(001)-oriented tetragonal SmOs₄B₄ surface in P4₂/n, top layer Os₂B₂, then Sm by r²SCAN => direction-averaged surface stress (tensile positive) 2.6 N/m
Ga2S3 in Imm2, (100) surface, ending in Ga2S3 over Ga2S3 by r²SCAN => direction-averaged surface stress (tensile positive) 0.2 N/m